Calculations on CH3 on Ir(211) (1.09 nm² cell) with optB88-vdW//rev-vdW-DF2 yield a mean adsorption energy per adsorbate (negative if bound) (0.9 per nm²) of -2.60 eV, a mean adsorption energy per adsorbate (negative if bound) (3.7 per nm²) of -2.52 eV, a mean adsorption energy per adsorbate (negative if bound) (5.5 per nm²) of -2.37 eV, a mean adsorption energy per adsorbate (negative if bound) (6.4 per nm²) of -2.33 eV, a mean adsorption energy per adsorbate (negative if bound) (8.2 per nm²) of -2.24 eV and a mean adsorption energy per adsorbate (negative if bound) (9.1 per nm²) of -2.16 eV.
Calculations on NO on Ru(10-11) (0.93 nm² cell) with r2SCAN+rVV10//rev-vdW-DF2 yield a mean adsorption energy per adsorbate (negative if bound) (11.9 per nm²) of -2.77 eV, a mean adsorption energy per adsorbate (negative if bound) (13.0 per nm²) of -2.69 eV and a mean adsorption energy per adsorbate (negative if bound) (15.1 per nm²) of -2.51 eV.
Calculations on CO on Mo(110) (1.12 nm² cell) with rev-vdW-DF2 (remark: a forced packing, past saturation) yield a mean adsorption energy per adsorbate (negative if bound) (17.8 per nm²) of -0.98 eV.
With optB88-vdW//rev-vdW-DF2, we obtain for an adlayer of CH3 on Si-terminated tetragonal MoSi2(112) (1.24 nm² cell) (remark: not checked against measurements; the surface itself rearranges) a mean adsorption energy per adsorbate (negative if bound) (6.5 per nm²) of -2.42 eV, a mean adsorption energy per adsorbate (negative if bound) (8.1 per nm²) of -2.23 eV, a mean adsorption energy per adsorbate (negative if bound) (9.7 per nm²) of -2.07 eV, a mean adsorption energy per adsorbate (negative if bound) (10.5 per nm²) of -1.96 eV and a mean adsorption energy per adsorbate (negative if bound) (12.9 per nm²) of -1.42 eV.
With RPBE//rev-vdW-DF2, we obtain for AlCl on Rh(111) (1.01 nm² cell) (remark: not checked against measurements; lies above a mixture of thinner and denser layers in rev-vdW-DF2) a mean adsorption energy per adsorbate (negative if bound) (3.0 per nm²) of -2.91 eV, a mean adsorption energy per adsorbate (negative if bound) (4.0 per nm²) of -2.93 eV, a mean adsorption energy per adsorbate (negative if bound) (5.0 per nm²) of -2.90 eV and a mean adsorption energy per adsorbate (negative if bound) (7.0 per nm²) of -2.91 eV.
With r2SCAN+rVV10//rev-vdW-DF2, we obtain for CO on W(110) (1.14 nm² cell) a mean adsorption energy per adsorbate (negative if bound) (14.1 per nm²) of -1.97 eV.
Calculations on CO adlayer on Si-terminated TiSi2 (C54) (111) (1.36 nm² cell) with r2SCAN+rVV10//rev-vdW-DF2 (remark: not checked against measurements) yield a mean adsorption energy per adsorbate (negative if bound) (0.7 per nm²) of -1.37 eV, a mean adsorption energy per adsorbate (negative if bound) (2.2 per nm²) of -1.33 eV, a mean adsorption energy per adsorbate (negative if bound) (4.4 per nm²) of -1.23 eV and a mean adsorption energy per adsorbate (negative if bound) (6.6 per nm²) of -0.99 eV.